Relaxed structures from a DFT study of these cases:
- a Ga vacancy with added 3 H near the interface of Al2O3 on GaN(0001)
- a Ga vacancy near the interface of Al2O3 on GaN(0001)

They can include metastable forms and reference structures, such as a clean host or a free molecule. Learned potentials proposed many of the starting structures, and made any amorphous part.

A periodic cell (Al52Ga74H7N75O79, charge +5, net moment 1 μB), relaxed in HSE06:
287
Lattice="11.4785 0 0 -0.4415 11.47 0 -0.3313 -0.3754 23.6772" pbc="T T T"
N 0.835 10.068 0.046
N 8.771 2.456 0.119
N 2.554 4.008 0.075
N 7.895 5.489 0.055
N 0.369 1.691 0.186
N 10.984 4.784 0.164
N 4.778 6.268 0.166
N 7.013 8.549 0.179
N 3.973 9.377 0.24
N 6.576 0.182 0.255
N 1.72 7.067 0.271
N 10.078 7.833 0.312
N 9.188 10.889 0.267
Ga 5.199 1.492 0.69
Ga 2.186 2.2 0.703
Ga 7.382 3.735 0.685
Ga 10.504 3.003 0.785
Ga 4.337 4.478 0.75
Ga 1.261 5.25 0.816
Ga 9.603 6.004 0.832
Ga 6.582 6.75 0.781
Ga 3.518 7.58 0.83
Ga 2.605 10.64 0.768
Ga 10.995 11.348 0.775
Ga 8.333 0.738 0.862
Ga 0.373 8.344 0.858
Ga 8.725 9.09 0.904
Ga 5.733 9.841 0.866
N 5.202 1.471 2.67
N 2.13 2.228 2.67
N 10.518 2.994 2.729
N 7.408 3.749 2.675
N 4.322 4.514 2.707
N 6.543 6.808 2.737
N 2.56 10.652 2.715
N 10.974 11.4 2.724
N 8.308 0.718 2.783
N 1.248 5.289 2.752
N 9.629 6.044 2.782
N 3.455 7.588 2.764
N 0.37 8.355 2.795
N 8.748 9.114 2.833
N 5.672 9.882 2.79
Ga 3.447 0.97 3.338
Ga 0.372 1.725 3.346
Ga 5.65 3.245 3.328
Ga 7.847 5.519 3.348
Ga 6.525 0.219 3.363
Ga 8.741 2.513 3.362
Ga 2.566 4 3.353
Ga 10.964 4.769 3.374
Ga 4.774 6.294 3.351
Ga 1.698 7.066 3.391
Ga 10.078 7.83 3.405
Ga 6.968 8.587 3.397
Ga 3.885 9.383 3.366
Ga 0.814 10.149 3.386
Ga 9.202 10.921 3.38
N 6.515 0.23 5.315
N 3.42 0.985 5.303
N 0.35 1.743 5.313
N 8.739 2.521 5.323
N 5.635 3.27 5.291
N 2.539 4.03 5.315
N 10.95 4.787 5.334
N 7.842 5.553 5.306
N 4.756 6.328 5.309
N 6.952 8.627 5.349
N 3.854 9.402 5.323
N 0.79 10.167 5.343
N 9.187 10.942 5.338
N 1.673 7.085 5.351
N 10.069 7.857 5.417
Ga 8.279 0.74 5.929
Ga 5.18 1.497 5.924
Ga 7.393 3.775 5.927
Ga 4.306 4.543 5.914
Ga 9.601 6.022 5.906
Ga 6.52 6.827 5.922
Ga 3.445 7.612 5.936
Ga 0.398 8.39 5.937
Ga 8.706 9.175 5.899
Ga 5.615 9.922 5.924
Ga -0.086 -0.023 5.958
Ga 2.105 2.256 5.957
Ga 10.506 3.007 5.955
Ga 1.228 5.3 5.967
Ga 2.55 10.687 5.96
N -0.093 -0.009 7.933
N 8.271 0.735 7.895
N 5.155 1.507 7.878
N 2.081 2.279 7.933
N 10.495 3.033 7.933
N 7.387 3.8 7.885
N 4.285 4.569 7.869
N 1.195 5.331 7.948
N 9.591 6.072 7.919
N 6.521 6.856 7.876
N 3.418 7.636 7.899
N 8.715 9.183 7.925
N 5.591 9.941 7.882
N 2.51 10.701 7.937
N 0.361 8.415 7.988
Ga 10.047 7.876 8.096
Ga 6.904 8.658 8.434
Ga 6.486 0.257 8.498
Ga 8.71 2.524 8.49
Ga 5.604 3.288 8.465
Ga 2.543 4.059 8.539
Ga 7.809 5.575 8.52
Ga 4.748 6.347 8.468
Ga 1.683 7.101 8.545
Ga 3.831 9.424 8.515
Ga 9.185 10.986 8.512
Ga 3.406 1.016 8.555
Ga 0.334 1.766 8.581
Ga 10.912 4.814 8.567
Ga 0.769 10.218 8.582
N 8.694 2.527 10.44
N 5.578 3.297 10.4
N 4.768 6.365 10.406
N 6.867 8.708 10.374
N 6.46 0.29 10.455
N 3.373 1.04 10.53
N 2.55 4.086 10.52
N 7.77 5.569 10.491
N 1.776 7.038 10.523
N 3.771 9.455 10.494
N 9.226 10.991 10.495
N 0.312 1.774 10.586
N 10.867 4.819 10.571
O 0.796 10.439 10.567
H 1.115 7.723 10.882
Ga 7.314 3.749 11.014
Ga 4.344 4.602 11.042
Ga 6.481 6.904 11.044
N 9.938 7.833 10.972
Ga 8.519 9.332 10.952
Ga 5.553 9.996 11.026
Ga 8.219 0.775 11.098
Ga 5.136 1.568 11.118
Ga 10.418 2.995 11.096
Ga 1.197 5.306 11.127
Ga 3.519 7.644 11.091
Ga 2.088 2.331 11.166
Ga 2.549 10.762 11.184
Ga -0.139 0.051 11.311
Ga 9.438 5.823 11.336
N 10.917 8.239 11.466
H 8.304 0.567 12.635
O 7.245 3.339 12.827
O 6.563 7.405 12.809
O 8.687 9.199 12.832
O 4.875 1.751 12.942
O 4.749 4.691 12.909
O 3.902 7.547 12.893
O 5.395 10.045 12.879
O 1.758 2.595 13.002
O 10.273 2.982 13.033
O 0.964 5.164 12.955
O 8.942 6.141 13.098
O 2.537 10.907 13.148
H 8.291 9.982 13.227
O -0.011 0.117 13.453
Al 5.558 3.204 13.727
Al 0.325 3.657 13.74
Al 8.1 7.679 13.667
Al 5.314 8.398 13.821
Al 8.603 2.839 13.859
Al 4.153 6.068 13.856
H 1.236 8.357 13.88
Al 4.231 10.927 13.905
O 0.444 7.849 14.091
Al 1.609 -0.182 14.252
Al 2.681 2.607 14.509
Al 0.921 6.147 14.47
O 8.588 1.211 14.672
Al 10.195 0.403 14.839
O 10.95 5.097 14.826
O 2.669 6.026 14.771
Al 9.2 5.676 14.878
O 6.985 8.581 14.875
O 4.124 3.476 15.044
O 5.152 6.869 15.033
O 9.459 7.546 15.011
O 4.282 9.454 14.961
O 8.876 3.948 15.145
Al 10.731 8.851 15.142
O 5.225 0.559 15.163
O 6.639 2.86 15.176
O 9.456 10.167 15.242
O 1.226 3.327 15.317
O 2.234 1.07 15.351
O 0.767 10.009 15.402
Al 6.933 1.086 15.555
O 7.527 5.844 15.752
Al 7.96 9.562 15.996
Al 6.529 7.255 16.145
O 10.833 1.326 16.222
Al 7.45 4.072 16.307
O 0.898 6.19 16.44
O 7.034 10.948 16.395
Al 2.607 6.413 16.496
Al 1.014 1.969 16.618
Al -0.224 4.899 16.602
Al 4.138 9.136 16.659
Al 4.642 0.852 16.819
Al 4.381 3.873 16.777
O 2.626 8.174 16.777
O -0.486 8.515 16.899
Al 1.153 9.188 16.958
O 8.015 8.233 17.144
O 9.761 5.763 17.193
O 6.275 1.424 17.272
O 5.361 8.008 17.343
O 3.801 2.308 17.401
O 5.971 4.383 17.401
Al 9.602 7.522 17.39
O -0.014 3.402 17.499
O 3.312 5.147 17.464
O 3.973 10.704 17.509
O 8.642 3.484 17.639
Al 9.921 2.214 17.653
Al 7.295 0.249 17.993
O 8.87 0.882 18.233
O 1.5 1.305 18.199
O 1.563 9.78 18.558
Al 9.095 4.835 18.7
O 9.947 7.564 19.136
Al 5.133 7.655 19.081
Al 3.372 2.318 19.173
Al 5.923 4.609 19.24
O 5.963 10.824 19.218
Al 1.555 -0.086 19.297
O 10.579 2.111 19.382
Al 0.32 3.397 19.438
O 2.135 3.657 19.353
O 10.751 4.939 19.444
Al 2.964 5.291 19.389
O 4.694 5.994 19.419
O 1.675 6.639 19.375
O 3.809 8.794 19.403
O 8.643 10.134 19.444
Al 4.159 10.623 19.427
O -0.605 10.903 19.447
Al 9.885 0.452 19.637
O 3.461 0.556 19.62
O 7.619 5.058 19.649
O 4.843 3.27 19.713
Al 2.039 8.405 19.742
Al 10.188 9.265 19.785
Al -0.134 6.649 19.907
O 6.562 8.078 19.931
Al 7.077 9.698 19.935
O 0.279 8.516 20.38
O 1.704 -0.335 21.179
O 9.273 0.629 21.347
O 6.776 2.113 21.318
O 0.538 3.572 21.322
O 3.066 5.134 21.288
O 4.084 10.615 21.348
O 3.405 2.279 21.481
O 5.851 4.781 21.507
O 2.264 8.573 21.538
Al 5.293 2.95 21.599
O 9.01 3.835 21.584
O 10.791 6.267 21.587
O 9.82 9.185 21.62
Al 3.254 0.446 21.712
Al 7.641 5.087 21.704
O 8.034 6.864 21.714
O 7.132 9.779 21.689
O 4.914 7.621 21.751
Al 8.37 2.128 21.921
Al 2.248 3.641 21.878
Al 6.681 8.038 21.927
Al 0.773 9.542 21.867
Al 10.636 4.483 21.982
Al 4.509 5.891 21.988
Al 3.835 9.012 22.09
Al 8.679 10.491 22.138
Al 9.621 7.466 22.179
H 0.014 1.311 22.844
H 6.276 -0.241 22.914
H 1.39 6.719 22.931
N 5.284 2.871 23.637
N 3.137 0.52 23.657

A periodic cell (Al52Ga74H7N75O79, charge +4, net moment 2 μB), relaxed in HSE06:
287
Lattice="11.4785 0 0 -0.4415 11.47 0 -0.3313 -0.3754 23.6772" pbc="T T T"
N 0.834 10.07 0.046
N 8.774 2.456 0.126
N 2.555 4.01 0.081
N 7.896 5.489 0.055
N 0.37 1.691 0.195
N 10.987 4.785 0.161
N 4.779 6.268 0.175
N 7.012 8.548 0.179
N 3.973 9.377 0.245
N 6.579 0.18 0.262
N 1.722 7.067 0.273
N 10.079 7.835 0.309
N 9.191 10.89 0.265
Ga 5.201 1.491 0.698
Ga 2.187 2.201 0.713
Ga 7.385 3.737 0.694
Ga 10.507 3.007 0.794
Ga 4.338 4.477 0.76
Ga 1.261 5.252 0.826
Ga 9.605 6.004 0.834
Ga 6.586 6.75 0.791
Ga 3.518 7.579 0.841
Ga 2.603 10.639 0.777
Ga 10.996 11.346 0.788
Ga 8.338 0.736 0.872
Ga 0.375 8.345 0.861
Ga 8.725 9.091 0.906
Ga 5.734 9.838 0.875
N 5.205 1.469 2.676
N 2.132 2.227 2.677
N 10.522 2.996 2.736
N 7.412 3.75 2.682
N 4.325 4.513 2.714
N 6.549 6.808 2.746
N 2.56 10.649 2.723
N 10.976 11.396 2.735
N 8.315 0.714 2.791
N 1.248 5.291 2.761
N 9.631 6.043 2.775
N 3.456 7.587 2.774
N 0.373 8.355 2.789
N 8.75 9.114 2.826
N 5.677 9.879 2.798
Ga 3.449 0.967 3.349
Ga 5.654 3.244 3.338
Ga 6.53 0.216 3.374
Ga 0.373 1.722 3.357
Ga 8.745 2.511 3.373
Ga 2.567 4.002 3.363
Ga 10.962 4.775 3.392
Ga 7.857 5.521 3.366
Ga 4.779 6.295 3.362
Ga 1.693 7.071 3.41
Ga 10.081 7.83 3.411
Ga 6.981 8.588 3.417
Ga 3.889 9.382 3.377
Ga 0.813 10.14 3.407
Ga 9.204 10.91 3.402
N 6.521 0.227 5.322
N 3.424 0.98 5.311
N 0.352 1.74 5.321
N 8.743 2.514 5.329
N 5.642 3.269 5.297
N 2.543 4.029 5.321
N 10.946 4.794 5.347
N 7.856 5.555 5.32
N 4.76 6.328 5.315
N 3.863 9.402 5.33
N 1.667 7.092 5.367
N 10.074 7.854 5.378
N 6.972 8.626 5.365
N 0.789 10.152 5.361
N 9.192 10.923 5.356
Ga 8.29 0.729 5.94
Ga 5.186 1.493 5.934
Ga 7.403 3.777 5.936
Ga 4.312 4.542 5.922
Ga 6.529 6.827 5.934
Ga 3.444 7.612 5.944
Ga 5.629 9.915 5.935
Ga -0.082 -0.03 5.974
Ga 2.108 2.253 5.965
Ga 10.509 3.012 5.964
Ga 1.227 5.302 5.976
Ga 9.614 6.06 5.957
Ga 0.359 8.377 5.996
Ga 8.743 9.14 5.962
Ga 2.549 10.679 5.971
N -0.086 -0.013 7.948
N 8.282 0.729 7.903
N 5.161 1.504 7.886
N 2.087 2.277 7.938
N 10.499 3.03 7.938
N 7.393 3.793 7.891
N 4.292 4.567 7.875
N 9.598 6.086 7.936
N 6.526 6.854 7.883
N 3.43 7.637 7.901
N 5.602 9.939 7.89
N 2.517 10.699 7.946
N 1.201 5.328 7.951
N 0.351 8.406 8.013
N 8.743 9.157 7.95
Ga 6.925 8.658 8.448
Ga 6.497 0.254 8.505
Ga 8.717 2.517 8.501
Ga 5.612 3.286 8.475
Ga 2.547 4.059 8.542
Ga 7.82 5.572 8.525
Ga 4.756 6.348 8.476
Ga 1.692 7.104 8.544
Ga 10.058 7.858 8.486
Ga 3.842 9.424 8.524
Ga 9.188 10.966 8.525
Ga 3.411 1.013 8.563
Ga 0.337 1.763 8.589
Ga 10.908 4.817 8.569
Ga 0.775 10.204 8.595
N 8.701 2.519 10.449
N 5.586 3.296 10.411
N 4.769 6.367 10.412
N 6.883 8.709 10.388
N 6.474 0.29 10.459
N 3.38 1.045 10.537
N 2.555 4.088 10.52
N 7.76 5.561 10.495
N 1.79 7.043 10.514
N 3.786 9.463 10.5
N 9.228 10.971 10.511
N 0.313 1.784 10.594
N 10.861 4.835 10.569
N 9.917 7.805 10.601
O 0.806 10.447 10.582
H 1.092 7.717 10.838
Ga 8.595 9.25 10.933
Ga 7.328 3.751 11.022
Ga 4.35 4.604 11.043
Ga 6.485 6.908 11.047
Ga 5.579 9.992 11.028
Ga 8.237 0.756 11.106
Ga 5.15 1.562 11.118
Ga 10.419 3.02 11.096
Ga 1.195 5.315 11.105
Ga 3.518 7.653 11.094
Ga 2.09 2.336 11.168
Ga 2.559 10.764 11.195
Ga -0.138 0.054 11.301
Ga 9.445 5.936 11.28
N 10.908 8.114 11.37
H 8.328 0.573 12.647
O 7.252 3.338 12.837
O 6.572 7.403 12.818
O 8.78 9.14 12.82
O 4.755 4.683 12.916
O 0.966 5.193 12.936
O 3.937 7.551 12.884
O 5.41 10.058 12.878
O 4.912 1.717 12.951
O 1.765 2.625 13.005
O 10.288 2.987 13.038
H 0.012 7.902 13.037
O 8.988 6.187 13.09
O 2.559 10.943 13.149
H 8.495 9.968 13.218
O -0.003 0.116 13.466
Al 5.564 3.194 13.728
Al 0.333 3.691 13.735
Al 8.107 7.684 13.668
Al 8.624 2.845 13.849
Al 4.164 6.078 13.845
Al 5.32 8.415 13.815
Al 4.253 10.962 13.891
O 0.309 7.848 13.972
Al 1.622 -0.214 14.252
Al 0.919 6.212 14.424
Al 2.667 2.606 14.517
O 8.6 1.229 14.688
O 2.666 6.035 14.743
Al 10.207 0.413 14.842
O 10.963 5.107 14.81
Al 9.21 5.685 14.865
O 6.984 8.59 14.873
O 4.117 3.464 15.044
O 5.145 6.874 15.046
O 4.3 9.479 14.956
O 8.874 3.961 15.134
O 9.421 7.548 15.087
Al 10.734 8.856 15.13
O 5.237 0.569 15.179
O 6.631 2.868 15.191
O 9.452 10.173 15.228
O 1.221 3.338 15.328
O 2.217 1.069 15.352
O 0.766 9.999 15.413
Al 6.943 1.099 15.565
O 7.525 5.849 15.763
Al 7.96 9.566 15.992
Al 6.528 7.265 16.144
O 10.833 1.33 16.238
Al 7.45 4.082 16.302
O 0.897 6.241 16.396
O 7.044 10.958 16.4
Al 2.617 6.426 16.462
Al 1.015 1.969 16.619
Al -0.192 4.91 16.574
Al 4.145 9.149 16.646
Al 4.654 0.858 16.83
Al 4.378 3.877 16.77
O 2.64 8.181 16.78
O -0.481 8.517 16.889
Al 1.159 9.184 16.953
O 9.785 5.756 17.189
O 7.999 8.253 17.163
O 6.283 1.428 17.289
Al 9.593 7.52 17.34
O 5.36 8.02 17.345
O 3.806 2.311 17.407
O 5.966 4.385 17.402
O 3.299 5.154 17.446
O -0.007 3.421 17.502
O 3.978 10.708 17.515
O 8.641 3.489 17.634
Al 9.922 2.224 17.654
Al 7.302 0.248 18
O 8.87 0.892 18.244
O 1.506 1.314 18.206
O 1.565 9.782 18.556
Al 9.101 4.845 18.688
O 9.946 7.567 19.107
Al 5.129 7.657 19.076
Al 3.373 2.321 19.176
Al 5.924 4.609 19.237
O 5.965 10.822 19.224
Al 1.557 -0.085 19.296
O 2.139 3.665 19.35
O 10.587 2.116 19.381
Al 0.324 3.405 19.434
Al 2.961 5.299 19.382
O 4.69 5.994 19.409
O 1.67 6.641 19.372
O 3.807 8.794 19.414
O 8.643 10.14 19.446
Al 4.159 10.622 19.43
O -0.605 10.904 19.439
O 10.745 4.94 19.456
Al 9.89 0.458 19.639
O 3.463 0.558 19.624
O 7.622 5.058 19.645
O 4.848 3.268 19.72
Al 2.036 8.406 19.741
Al 10.186 9.263 19.767
Al -0.144 6.655 19.896
O 6.555 8.075 19.936
Al 7.079 9.691 19.933
O 0.275 8.517 20.37
O 1.7 -0.333 21.178
O 9.278 0.633 21.349
O 6.779 2.114 21.325
O 0.543 3.577 21.321
O 3.067 5.138 21.288
O 4.081 10.615 21.354
O 3.403 2.281 21.484
O 5.851 4.785 21.508
O 2.256 8.576 21.539
Al 5.296 2.953 21.604
O 9.011 3.836 21.588
O 10.79 6.274 21.583
O 9.826 9.188 21.613
Al 3.252 0.446 21.717
Al 7.642 5.089 21.707
O 8.034 6.866 21.713
O 7.138 9.777 21.688
O 4.909 7.62 21.757
Al 8.373 2.13 21.93
Al 2.25 3.646 21.885
Al 6.678 8.038 21.931
Al 0.761 9.543 21.866
Al 10.639 4.488 21.978
Al 4.509 5.891 21.998
Al 3.829 9.011 22.095
Al 8.684 10.492 22.137
Al 9.621 7.47 22.179
H 6.279 -0.243 22.922
H 0.015 1.308 22.854
H 1.395 6.716 22.933
N 5.286 2.871 23.641
N 3.138 0.52 23.662

A periodic cell (Al52Ga74H7N75O79, charge +4, net moment 2 μB), relaxed in HSE06:
287
Lattice="11.4785 0 0 -0.4415 11.47 0 -0.3313 -0.3754 23.6772" pbc="T T T"
N 7.891 5.491 0.048
N 0.834 10.073 0.038
N 8.77 2.46 0.117
N 2.55 4.012 0.083
N 0.367 1.697 0.189
N 10.982 4.787 0.161
N 4.777 6.271 0.164
N 7.009 8.554 0.172
N 3.971 9.38 0.241
N 6.573 0.186 0.258
N 1.719 7.07 0.267
N 10.076 7.838 0.3
N 9.188 10.896 0.256
Ga 5.196 1.496 0.702
Ga 2.184 2.203 0.714
Ga 7.38 3.74 0.693
Ga 10.501 3.008 0.793
Ga 4.335 4.483 0.759
Ga 1.257 5.255 0.824
Ga 9.6 6.009 0.83
Ga 6.581 6.755 0.786
Ga 3.516 7.582 0.837
Ga 2.601 10.642 0.777
Ga 10.993 11.352 0.779
Ga 8.332 0.742 0.865
Ga 0.371 8.348 0.854
Ga 8.723 9.097 0.899
Ga 5.731 9.844 0.874
N 5.198 1.48 2.677
N 2.126 2.235 2.677
N 10.512 3.003 2.733
N 7.405 3.761 2.679
N 4.319 4.524 2.713
N 6.542 6.817 2.738
N 2.556 10.658 2.72
N 10.969 11.407 2.723
N 8.304 0.726 2.782
N 1.242 5.298 2.755
N 9.623 6.051 2.769
N 3.453 7.595 2.768
N 0.368 8.363 2.781
N 8.741 9.126 2.818
N 5.668 9.89 2.793
Ga 5.648 3.255 3.34
Ga 6.522 0.226 3.374
Ga 3.443 0.976 3.351
Ga 0.366 1.731 3.356
Ga 8.735 2.521 3.373
Ga 2.561 4.011 3.363
Ga 10.955 4.784 3.387
Ga 7.849 5.532 3.364
Ga 4.774 6.305 3.365
Ga 1.689 7.078 3.4
Ga 10.073 7.84 3.403
Ga 6.97 8.598 3.411
Ga 3.882 9.39 3.379
Ga 0.806 10.152 3.397
Ga 9.195 10.926 3.39
N 6.507 0.242 5.321
N 3.415 0.993 5.312
N 0.343 1.752 5.319
N 8.727 2.531 5.329
N 5.633 3.284 5.3
N 2.535 4.042 5.321
N 10.94 4.806 5.339
N 7.847 5.573 5.316
N 4.756 6.343 5.32
N 3.851 9.414 5.332
N 0.779 10.171 5.345
N 9.177 10.952 5.339
N 1.664 7.098 5.351
N 10.062 7.872 5.366
N 6.951 8.642 5.354
Ga 8.271 0.748 5.945
Ga 5.176 1.51 5.938
Ga 7.392 3.8 5.943
Ga 4.303 4.557 5.926
Ga 9.608 6.071 5.948
Ga 6.525 6.845 5.942
Ga 3.432 7.622 5.947
Ga 8.722 9.17 5.934
Ga 5.616 9.933 5.942
Ga 11.381 -0.02 5.966
Ga 2.098 2.268 5.963
Ga 10.496 3.025 5.958
Ga 1.217 5.316 5.977
Ga 0.361 8.39 5.965
Ga 2.536 10.691 5.969
N -0.107 -0.007 7.943
N 8.246 0.757 7.912
N 5.143 1.53 7.891
N 2.075 2.294 7.935
N 10.482 3.04 7.926
N 7.381 3.829 7.9
N 4.283 4.588 7.878
N 9.604 6.103 7.921
N 6.528 6.879 7.897
N 3.412 7.647 7.907
N 8.71 9.208 7.896
N 5.582 9.966 7.901
N 2.498 10.711 7.948
N 1.188 5.342 7.955
N 0.358 8.418 7.954
Ga 10.039 7.911 8.391
Ga 6.464 0.283 8.536
Ga 8.698 2.544 8.502
Ga 5.602 3.311 8.483
Ga 2.537 4.079 8.543
Ga 7.84 5.606 8.544
Ga 4.751 6.369 8.474
Ga 6.921 8.693 8.451
Ga 3.825 9.434 8.524
Ga 9.157 10.995 8.522
Ga 3.395 1.025 8.557
Ga 0.321 1.773 8.566
Ga 10.896 4.822 8.576
Ga 1.665 7.121 8.552
Ga 0.75 10.199 8.577
N 9.947 8.18 10.326
N 8.671 2.559 10.448
N 5.573 3.325 10.422
N 4.77 6.397 10.409
N 6.87 8.761 10.396
N 6.403 0.337 10.512
N 3.346 1.039 10.532
N 2.55 4.105 10.522
N 7.817 5.605 10.524
N 1.747 7.062 10.544
N 3.765 9.466 10.501
N 9.167 11.074 10.521
N 0.308 1.763 10.562
N 10.874 4.749 10.57
O 0.766 10.389 10.595
H 1.038 7.712 10.883
Ga 7.315 3.795 11.028
Ga 4.339 4.638 11.045
Ga 6.503 6.938 11.023
Ga 8.563 9.355 10.953
Ga 5.547 10.013 11.044
Ga 8.178 0.823 11.127
Ga 2.068 2.344 11.137
Ga 10.412 2.967 11.094
Ga 1.17 5.312 11.122
Ga 3.501 7.658 11.1
Ga 5.067 1.624 11.171
N 10.477 7.477 11.229
Ga 2.527 10.754 11.172
Ga -0.155 0.052 11.26
Ga 9.503 5.808 11.427
H 8.256 0.684 12.667
O 7.221 3.33 12.841
O 6.586 7.396 12.797
O 8.839 9.028 12.795
O 4.768 4.769 12.9
O 3.904 7.564 12.906
O 5.383 10.017 12.902
O 4.604 1.996 12.979
O 1.732 2.545 12.965
O 10.283 2.956 13.047
O 0.968 5.135 12.961
O 2.543 10.855 13.148
O 8.886 6.012 13.19
H 8.922 9.799 13.367
O -0.004 0.109 13.46
Al 5.552 3.304 13.745
Al 0.37 3.604 13.743
Al 8.129 7.603 13.656
H 1.24 8.32 13.841
Al 5.359 8.359 13.815
Al 8.61 2.83 13.851
Al 4.13 6.087 13.87
Al 4.194 10.79 13.952
O 0.442 7.829 14.068
Al 1.619 -0.19 14.239
Al 2.834 2.54 14.361
Al 0.904 6.121 14.461
O 8.605 1.209 14.697
Al 10.217 0.41 14.825
O 2.648 6.06 14.783
O 10.968 5.042 14.856
Al 9.203 5.623 14.941
O 7.013 8.529 14.864
O 4.139 3.565 15.046
O 5.173 6.838 15.037
O 4.304 9.376 15.005
O 5.229 0.53 15.091
O 9.488 7.502 15.063
Al 10.756 8.822 15.129
O 6.619 2.846 15.18
O 8.873 3.895 15.182
O 9.455 10.142 15.153
O 2.34 1.036 15.311
O 1.333 3.273 15.27
O 0.78 9.998 15.394
Al 6.934 1.066 15.516
O 7.53 5.806 15.814
Al 7.967 9.541 15.956
O 10.891 1.305 16.207
Al 6.537 7.23 16.153
Al 7.441 4.028 16.333
O 7.04 10.923 16.361
O 0.879 6.205 16.46
Al 2.587 6.414 16.508
Al 1.09 1.975 16.566
Al -0.219 4.901 16.628
Al 4.143 9.107 16.705
Al 4.629 0.842 16.756
Al 4.375 3.891 16.773
O 2.62 8.168 16.809
O -0.486 8.542 16.9
Al 1.156 9.199 16.959
O 8.021 8.247 17.143
O 6.269 1.388 17.229
O 9.757 5.749 17.192
O 3.814 2.306 17.367
O 5.966 4.355 17.427
Al 9.605 7.517 17.353
O 5.371 7.976 17.359
O 0.018 3.389 17.475
O 3.307 5.157 17.477
O 3.973 10.706 17.492
Al 9.955 2.201 17.623
O 8.654 3.46 17.661
Al 7.306 0.231 17.955
O 8.886 0.866 18.196
O 1.545 1.304 18.173
O 1.571 9.788 18.559
Al 9.091 4.825 18.702
Al 3.36 2.305 19.126
Al 5.139 7.643 19.097
O 9.957 7.561 19.11
O 5.972 10.822 19.197
Al 1.562 -0.08 19.291
O 2.136 3.649 19.345
Al 5.917 4.592 19.259
O 10.6 2.097 19.359
Al 0.326 3.393 19.427
O 10.76 4.934 19.422
Al 2.965 5.284 19.395
O 4.693 5.986 19.436
O 1.679 6.637 19.38
O 3.817 8.798 19.385
O 8.648 10.135 19.438
Al 4.166 10.633 19.419
O -0.599 10.903 19.429
Al 9.886 0.448 19.619
O 3.468 0.56 19.622
O 4.823 3.256 19.713
O 7.616 5.052 19.653
Al 2.044 8.406 19.735
Al 10.193 9.262 19.767
Al -0.133 6.648 19.895
O 6.569 8.079 19.934
Al 7.082 9.699 19.927
O 0.281 8.516 20.373
O 1.704 -0.328 21.173
O 9.271 0.633 21.33
O 6.77 2.115 21.318
O 0.539 3.571 21.315
O 3.061 5.128 21.291
O 4.088 10.617 21.343
O 3.407 2.277 21.51
O 5.846 4.774 21.5
O 2.269 8.583 21.528
Al 5.279 2.941 21.606
O 9.012 3.833 21.577
O 10.784 6.262 21.571
O 9.819 9.186 21.605
Al 3.255 0.449 21.718
Al 7.638 5.086 21.707
O 8.031 6.864 21.71
O 4.911 7.622 21.742
O 7.133 9.785 21.681
Al 8.365 2.129 21.921
Al 2.248 3.635 21.889
Al 6.681 8.043 21.926
Al 0.773 9.547 21.862
Al 10.637 4.48 21.983
Al 4.507 5.889 21.987
Al 3.837 9.016 22.094
Al 8.682 10.496 22.129
Al 9.62 7.467 22.171
H 0.014 1.319 22.848
H 6.271 -0.235 22.917
H 1.394 6.716 22.927
N 5.282 2.874 23.643
N 3.135 0.52 23.663
